Simulation summary

Cu2ZnGaAlSe5 [P1] / DFT (r2SCAN) / electronic permittivity by r2SCAN: 7.93
Tc2Os3C [P-6m2] / DFT (r2SCAN) / net moment: 0.00 μB per atom